Calculated properties

* α-cristobalite SiO2(101) slab with single (Q3) silanols at a coverage of 4.9 nm⁻², C atom (in C4H12NO3Si; bonded to 3 H and Si; one of 2 alike) of the adsorbed product of the step O-SiMe2(NMe2)* + O3 → O-SiMe2(NMeCH2-OOOH)* (earlier: SiMe2(NMe2)2 binds at O-H and loses NMe2 as HNMe2), adsorbed at a surface density of 0.61 × 10¹⁴ per cm²: r2SCAN ΔSCF on r2SCAN+rVV10 geometries (remark: its lab check passed, but had no case like this; the product may have lower forms) C 1s binding energy (referenced to the vacuum level of the adsorbate-free surface, calibrated to one measured line) 289.80 eV